| compound | symmetry | functional | result |
|---|---|---|---|
| Sc2Pd9Ga | P4/mmm | r²SCAN | average DOS within approximately ±0.4 eV of the Fermi level 0.612 states/eV per atom; Voigt–Reuss–Hill shear modulus 55.77 GPa; Hill-averaged Young's modulus 150.3 GPa; C11 203.9 GPa; C12 142.2 GPa; C13 144.7 GPa |
| CdCoRhO4 | Pnma | PBE+U | atomic volume 10.4 Å³ per atom |
| tetragonal ordered Cu3Sn0.5Ge0.5 | P4/mmm | HSE | average DOS within approximately ±0.2 eV of the Fermi level 0.227 states/eV per atom |
| SrAg2Ga3 | P6/mmm | r²SCAN | atomic volume 20.1 Å³ per atom |